Computed values

Crystal  Functional  Distance to the nearest W atom (at its lowest site) [Å]  Height above the clean surface's outermost atom (at its lowest site) [Å]  Bader charge (at its lowest site) [e]  Magnitude of its Hirshfeld spin moment (at its lowest site) [μB]
Ru/W(110) (single adatom, 1.5% biaxial tensile strain)  r2SCAN+rVV10  2.40  1.77  -0.66  0.00